First-principles data

MgHfPtZn [F-43m], neutral N interstitial, 32-atom cell; DFT-LDA; density of states within about 0.4 eV of the Fermi energy 0.360 states/eV per atom
CLaSc [Pmmn, #59], Y(La), 1 out of 12; r2SCAN meta-GGA; density of states within about 0.4 eV of the Fermi energy 0.800 states/eV per atom
Hf₄NbZn₅ [P4/mmm, #123], V(Hf) (q = 0) (next to 5 Hf, 1 Nb and 8 Zn), periodic cell with 40 atoms; r2SCAN meta-GGA; density of states within about 0.4 eV of the Fermi energy 0.545 states/eV per atom
Ni₂Si₂Zr [I4/mmm, #139], Cd(Zr), 1 out of 5; GGA-PBEsol; density of states within about 0.4 eV of the Fermi energy 0.548 states/eV per atom
AgCu₂S₄Ti [I4̄2m, #121], P(S), 1 out of 16; r²SCAN+SOC; density of states within about 0.4 eV of the Fermi energy 0.467 states/eV per atom
CeCuOS [P4/nmm, #129]; rev-vdW-DF2+SOC; density of states within about 0.4 eV of the Fermi energy 1.431 states/eV per atom; highest spin magnetic moment among all atomic sites 0.835 μ_B; maximum absolute local orbital moment 0.756 μ_B
Y6BiAs2S3 [P-1], neutral As-on-S antisite (site 1 of 2), 36-atom cell; optB88-vdW; density of states within about 0.4 eV of the Fermi energy 0.323 states/eV per atom
Ag₄LiZn₄ [I4/mmm, #139]; MN15-L; density of states within about 0.4 eV of the Fermi energy 0.254 states/eV per atom
B₂Mo₃ [P4/mbm, #127], Ge(Mo) (6-fold site), 8.33% Ge doping; r²SCAN-L; density of states within about 0.4 eV of the Fermi energy 0.508 states/eV per atom
Mg4SbAsN [Cmcm]; r2SCAN meta-GGA; density of states within about 0.4 eV of the Fermi energy 0.419 states/eV per atom; energy of mixing ΔE_mix (reference states: Mg₄Sb₂N and Mg₄As₂N, both in space group I4/mmm) 19.51 meV atom⁻¹
BaRu2Ge2 [Fddd], neutral Ge vacancy, 30-atom cell; HISS; density of states within about 0.4 eV of the Fermi energy 0.197 states/eV per atom
Ca3Cu3Zn8 [C2/m]; BEEF-vdW; density of states within about 0.4 eV of the Fermi energy 0.431 states/eV per atom